formula	case	method	remark	log10 of the forward rate constant in s⁻¹ (200 °C)	log10 of the forward rate constant in s⁻¹ (300 °C)	log10 of the forward rate constant in s⁻¹ (400 °C)	log10 of the backward rate constant in s⁻¹ (300 °C, per site at unit coverages)	log10 of the reaction probability per collision from the gas (300 °C)
the reaction MeCpH* → (MeCp)* + H* on Ru(0001)	MeCpH: 1-methylcyclopentadiene	harmonic transition-state theory on rev-vdW-DF2	this method missed its lab check on barriers	11.8	12.1	12.3	4.6	0.0
reaction Al(acac)(CH3)2* → Al(CH3)2* + acac* on Mo(111)	acac: acetylacetonate	harmonic transition-state theory on RPBE//rev-vdW-DF2	the barrier may be far too high, as the path may not begin at the reactant's lowest pose	8.7	9.5	10.0	6.6	-2.4